{"compound": "Zr₂Rh₂In", "space_group": "P4/mbm", "method": "r²SCAN+D3(BJ)-ATM+SOC", "mean atomic volume [Å³/atom]": 18.5}
{"compound": "Ti3MoFe2", "space_group": "P4/mmm", "method": "EAM (force field)", "mean atomic volume [Å³/atom]": 14.9}
{"compound": "ordered NbCu₂Al₀.₇₅Ga₀.₂₅", "space_group": "I4/mmm", "method": "PET-OMAD-S (machine-learned potential)", "mean atomic volume [Å³/atom]": 13.6}
{"compound": "ordered ZnGeP₁.₅Sb₀.₅", "space_group": "C2", "method": "DFT-PBEsol", "mean atomic volume [Å³/atom]": 21.5}
{"compound": "Hf₃S₅Te", "space_group": "R3", "method": "PET-OMat-S+D3(BJ) (machine-learned potential)", "mean atomic volume [Å³/atom]": 23.2}
{"compound": "Ta₇VCr₂Mn₂", "space_group": "I4mm", "method": "DFT-r2SCAN", "mean atomic volume [Å³/atom]": 15.3}
{"compound": "Rb₃Te₂Se", "space_group": "P3", "method": "SevenNet-0+D3(BJ) (machine-learned potential)", "remark": "doubtful: it relaxed to a cell whose proportions differ from the given one's by over 8%", "mean atomic volume [Å³/atom]": 41.6}
{"compound": "rhombohedral lanthanum cobalt manganite", "method": "SevenNet-0 (machine-learned potential)", "mean atomic volume [Å³/atom]": 12.1}
{"compound": "Ca₃Ag₇Zn₂", "space_group": "R-3m", "method": "DFT-r2SCAN", "mean atomic volume [Å³/atom]": 20.6}
{"compound": "ordered MgAl₀.₅Ga₁.₅O₄", "space_group": "Cm", "method": "DFT-PBEsol", "mean atomic volume [Å³/atom]": 10.1}
{"compound": "InAlO₃", "space_group": "R3c", "method": "DFT-r2SCAN", "mean atomic volume [Å³/atom]": 10.2}
{"compound": "Fe₂CoRu₅Ga₈", "space_group": "I4/mmm", "method": "MACE-MPA-0 (machine-learned potential)", "mean atomic volume [Å³/atom]": 13.6}